YGaAl2O6 (space group R32), R3 atomic arrangement with 75% mixed pairs
functional: MACE-MPA-0 (machine-learned potential)
bulk modulus: 188 GPa

orthorhombic perovskite ZnGeO3
functional: PBEsol+U
computed band gap: 2.2 eV

Zr3C2N (space group P63/mcm)
functional: PBEsol
density of states within about 0.4 eV of the Fermi level: 0.316 states/eV per atom
energy relative to the P6322 order: -22.87 meV/atom

NiAl7 (space group Cmmm), under uniaxial strain of -3% in the [100] direction
functional: PW91
density of states within about 0.2 eV of the Fermi level: 0.399 states/eV per atom

LiTi3O6 (space group P-3m1)
functional: LDA
remark: doubtful: it includes the strain energy of another functional's geometry
formation energy: -3.2 eV/atom

YGaAl2N4 (space group P3m1), uniaxial ε_[0001] = -3%, ε⊥ = 0
functional: HSEsol
computed band gap: 3.2 eV

MgGeN2 (space group P3m1), -2% (0001) biaxial strain
functional: PBEsol
energy relative to the unstrained cell: 10.21 meV/atom
mean in-plane stress, positive in tension: -6.923 GPa

VMnC (space group I-4m2)
functional: PBE
density of states within about 0.2 eV of the Fermi level: 0.831 states/eV per atom

VMoC2 (space group R-3m), pressure: 9 GPa
functional: PBEsol
volume: 9 Å³/atom

ordered Cs0.5Rb0.5Cl (space group P4/mmm), +2% (001) biaxial strain
functional: PW91
computed smallest direct gap: 4.728 eV

Sc3In2AlN6 (space group C2/m)
functional: MACE-MPA-0+D3(BJ) (machine-learned potential)
volume: 11 Å³/atom

ReMoO6 (space group P4/mmm), -2% (001) biaxial strain
functional: PBE
volume: 13 Å³/atom

ordered Ge1.5Si1.5N4 (space group R3)
functional: PET-OMat-S (machine-learned potential)
volume: 11 Å³/atom

ZrSiC2 (space group R3m), under uniaxial strain of -0.8% in the [0001] direction
functional: PBE
computed band gap: 1.0 eV

InSb (space group Cmcm)
functional: PBE
density of states within about 0.4 eV of the Fermi level: 0.409 states/eV per atom
shear modulus (Hill average): 17.86 GPa
Young's modulus (Hill average): 45.90 GPa
energy relative to the wurtzite structure: 105.9 meV/atom
Poisson's ratio (Hill average): 0.285
longitudinal speed of sound in a polycrystal: 2.979 km/s
measured: InSb (F-43m): shear modulus 23 GPa (isotropic average), longitudinal speed of sound 3.7 km/s; InSb (sphalerite, F-43m): Poisson's ratio 0.27; InSb (zincblende, F-43m): Young's modulus 61.9 GPa (isotropic polycrystal average)

RbBe2BO3F2 (space group R32), -2% uniaxial strain along [0001]
functional: LDA
hole mass (harmonic mean over directions): 2.551 m_e

Hf2ZrS6 (space group R-3), +1.5% (0001) biaxial strain
functional: PBE+D3(BJ)
hole mass (harmonic mean over directions): 0.663 m_e
energy relative to the unstrained cell: 4.715 meV/atom
mean in-plane stress, positive in tension: 2.369 GPa

Fe2Co3Ni3 (space group P-4m2)
functional: PBEsol
volume: 11 Å³/atom

SrCaTi2O6 (space group I-42m), -3.6% biaxial strain in the (001) plane
functional: rigid-ion Morse (force field)
volume: 11 Å³/atom

WMoTe4 (space group P-6m2), +1.5% biaxial strain in the (0001) plane
functional: LDA
hole mass (harmonic mean over directions): 1.250 m_e

CdHg2Te3 (space group P3m1)
functional: PBEsol
remark: without LO-TO splitting
highest zone-center phonon frequency: 147 cm-1

Ca3P4 (space group Fdd2)
functional: PBE+D3(BJ)
hole mass (harmonic mean over directions): 1.309 m_e

ThBi2 (space group P4/nmm), pressure: 4 GPa
functional: PBEsol
density of states within about 0.2 eV of the Fermi level: 0.390 states/eV per atom

PbCaTi2O6 (space group P4/mmm)
functional: PBE
remark: doubtful
mean electron effective mass: 0.64 m_e